DFT results

Calculations on an O atom (bonded to 1 Ga and 3 Zn; 3.83 Å from the defect) at interstitial H (charge -1; as a hydroxyl; nearest metals Ga at 2.5 Å, Ga at 2.5 Å, Ga at 2.8 Å, Ga at 2.9 Å and In at 3.0 Å) in non-crystalline InGaZnO₄ with r2SCAN (remark: such values missed their lab check; a learned potential made the glass; metals trap two of the electrons, and in HSE06 such forms are almost never as stable as charge +1; includes a lasting rearrangement of the glass; the sign means little, as η is near 1) yield a quadrupole coupling C_Q of ¹⁷O of -2.79 MHz and a field-gradient asymmetry η of 0.93.